Simulation summary

## Mg4STe3 in Amm2
DFT-LDA results
hole effective mass (harmonic mean over directions): 0.419 m_e
Hill-averaged shear modulus G<sub>H</sub>: 13.60 GPa
VRH Young's modulus: 36.85 GPa
Poisson's ratio (Hill): 0.355
polycrystalline longitudinal sound velocity: 4.087 km s⁻¹

## IrTeCl in P3m1
HSE06+D3(BJ) results
remark: doubtful
hole effective mass (harmonic mean over directions): 0.761 m_e

## ZnLi<sub>2</sub>GeS<sub>4</sub> in I-42m
HSE results
remark: doubtful
hole effective mass (harmonic mean over directions): 0.684 m_e

## ZnCdMg<sub>2</sub>Se<sub>4</sub> in Pmm2
r²SCAN results
remark: doubtful
hole effective mass (harmonic mean over directions): 0.480 m_e

## HfSr<sub>2</sub>Se<sub>4</sub> in I4/mmm
MVS results
hole effective mass (harmonic mean over directions): 0.689 m_e

## Al<sub>4</sub>PAs<sub>3</sub> in R3m
r²SCAN results
hole effective mass (harmonic mean over directions): 0.304 m_e

## PbMgSSe in R3m
OFR2 results
hole effective mass (harmonic mean over directions): 0.311 m_e

## Sr<sub>5</sub>Se<sub>3</sub>STe in Cm
GGA-PBEsol results
hole effective mass (harmonic mean over directions): 0.414 m_e
ω<sub>max</sub>(Γ) of the simulation cell: 203.7 1/cm
formation energy referenced to the I4/m phases of Sr<sub>5</sub>Se<sub>4</sub>Te and Sr<sub>5</sub>S<sub>4</sub>Te: 2.975 meV/atom

## IrNaS<sub>2</sub> in R-3m
DFT-LDA results
hole effective mass (harmonic mean over directions): 0.881 m_e

## tetragonal PbGe₂SSeTe in I4mm, No. 107
GAM results
hole effective mass (harmonic mean over directions): 0.221 m_e

## sodium hydroselenide (NaHSe) in I4mm
GLLB-SC results
remark: doubtful
hole effective mass (harmonic mean over directions): 0.859 m_e

## Al<sub>2</sub>RaBr<sub>6</sub> in R3
MS1 results
remark: doubtful
hole effective mass (harmonic mean over directions): 2.178 m_e

## BSbO4 in F-43m
WC results
remark: doubtful
hole effective mass (harmonic mean over directions): 2.090 m_e

## TiZrSe<sub>2</sub>S<sub>4</sub> in Pm
rVV10 results
hole effective mass (harmonic mean over directions): 0.396 m_e
Hill-averaged shear modulus G<sub>H</sub>: 23.35 GPa
VRH Young's modulus: 59.02 GPa
ω<sub>max</sub>(Γ) of the simulation cell: 527.6 1/cm
formation energy referenced to the Pm phases of ZrTiS<sub>6</sub> and ZrTiSe<sub>6</sub>: 19.69 meV/atom
Poisson's ratio (Hill): 0.264

## Pb<sub>2</sub>BaO<sub>3</sub> in C2/c
GGA-PBEsol results
hole effective mass (harmonic mean over directions): 0.609 m_e
Hill-averaged shear modulus G<sub>H</sub>: 17.32 GPa
VRH Young's modulus: 45.29 GPa
ω<sub>max</sub>(Γ) of the simulation cell: 503.2 1/cm
Poisson's ratio (Hill): 0.307
polycrystalline longitudinal sound velocity: 2.814 km s⁻¹

## Ag<sub>2</sub>K<sub>2</sub>SeTe in P-6m2
r²SCAN results
remark: doubtful: the gap is so narrow that the bands may be inverted
hole effective mass (harmonic mean over directions): 0.172 m_e

## Al<sub>3</sub>BN<sub>2</sub>P<sub>2</sub> in Cm
r²SCAN results
hole effective mass (harmonic mean over directions): 0.394 m_e

## OsBeGe in I4mm
r²SCAN results
remark: doubtful
hole effective mass (harmonic mean over directions): 0.257 m_e

## TiHf<sub>2</sub>S<sub>4</sub>Se<sub>2</sub> in P3m1
TASK results
hole effective mass (harmonic mean over directions): 0.249 m_e

## BeCu2Cl4 in I-42m
DFT-LDA results
hole effective mass (harmonic mean over directions): 1.920 m_e

## AlGaTe<sub>3</sub> in Cmc2<sub>1</sub>
r2SCAN+D3(BJ) results
hole effective mass (harmonic mean over directions): 0.549 m_e
ω<sub>max</sub>(Γ) of the simulation cell: 286.8 1/cm

## Cs2LaAgI6 in P-3m1
GGA-PBEsol results
hole effective mass (harmonic mean over directions): 1.052 m_e
elastic stiffness c11: 22.03 GPa
elastic stiffness c12: 9.02 GPa
elastic stiffness c13: 6.22 GPa
elastic stiffness c33: 24.51 GPa

## SnPbTi2O6 in I4mm
GGA-PBEsol results
hole effective mass (harmonic mean over directions): 0.551 m_e
Hill-averaged shear modulus G<sub>H</sub>: 40.16 GPa
VRH Young's modulus: 101.8 GPa
ω<sub>max</sub>(Γ) of the simulation cell: 823.0 1/cm
formation energy referenced to the P4mm phases of PbTiO<sub>3</sub> and SnTiO<sub>3</sub>: -1.183 meV/atom
Poisson's ratio (Hill): 0.267

## KSeO<sub>2</sub>Cl in P2<sub>1</sub>/m
HSE results
remark: doubtful
hole effective mass (harmonic mean over directions): 0.874 m_e

## Cd2Zn2SeTe3 in Cm
SOGGA results
hole effective mass (harmonic mean over directions): 0.144 m_e

## NaBe4As3 in R-3m
mBEEF results
hole effective mass (harmonic mean over directions): 0.349 m_e

## V<sub>2</sub>CdZnCu<sub>2</sub>O<sub>8</sub> in C2/m
GGA-PBEsol results
hole effective mass (harmonic mean over directions): 2.095 m_e
Hill-averaged shear modulus G<sub>H</sub>: 37.86 GPa
VRH Young's modulus: 103.7 GPa
ω<sub>max</sub>(Γ) of the simulation cell: 821.0 1/cm
formation energy referenced to the Cmcm phases of CuCdVO<sub>4</sub> and CuZnVO<sub>4</sub>: 0.901 meV/atom
Poisson's ratio (Hill): 0.369

## InPO4 in I41/amd
MS2 results
hole effective mass (harmonic mean over directions): 9.191 m_e

## Si2Se3S in C2
GGA-PBEsol results
hole effective mass (harmonic mean over directions): 0.889 m_e
Hill-averaged shear modulus G<sub>H</sub>: 16.14 GPa
VRH Young's modulus: 39.40 GPa
ω<sub>max</sub>(Γ) of the simulation cell: 498.5 1/cm
formation energy referenced to the I-42d phases of SiS<sub>2</sub> and SiSe<sub>2</sub>: 4.594 meV/atom
Poisson's ratio (Hill): 0.221

## KRbCaZn2Se4 in Cm
GGA-PBEsol results
remark: doubtful
hole effective mass (harmonic mean over directions): 0.723 m_e

## AlInNa<sub>2</sub>S<sub>4</sub> in I-4
TASK results
remark: doubtful
hole effective mass (harmonic mean over directions): 1.008 m_e

## Ba<sub>2</sub>Sr<sub>2</sub>AsBiO in Imm2
r²SCAN results
hole effective mass (harmonic mean over directions): 0.319 m_e
ω<sub>max</sub>(Γ) of the simulation cell: 312.5 1/cm
formation energy referenced to the I4mm phases of Sr<sub>4</sub>AsBiO and Ba<sub>4</sub>AsBiO: 13.13 meV/atom